First-principles data

Formula, Symmetry, System, Functional, Remark, Result
LaSc2In, No. 123, on the lattice of LaY2In, r²SCAN, -, electronic DOS in a window of about ±0.2 eV centered on the Fermi energy 1.129 states/eV per atom; average Fermi velocity 2.483 10⁵ m/s
Ni2Ge, P63/mmc, -1% biaxial strain in the (11-20) plane, HISS, -, "electronic DOS in a window of about ±0.2 eV centered on the Fermi energy 0.361 states/eV per atom; energy relative to the unstrained structure 1.821 meV per atom; average in-plane normal stress (+ tensile, − compressive) -2.570 GPa"
PdMn8, No. 139, -, r²SCAN, "doubtful: a missing or small moment may come from starting with too little spin, or none", electronic DOS in a window of about ±0.2 eV centered on the Fermi energy 1.174 states/eV per atom
Sn2Ge3C, No. 8, -, GAM, -, electronic DOS in a window of about ±0.2 eV centered on the Fermi energy 0.068 states/eV per atom